First-principles data

Formula; Space group; Functional; V/N [Å³ per atom]
AgCuHgSnSe4; I-4; r²SCAN+rVV10; 25.9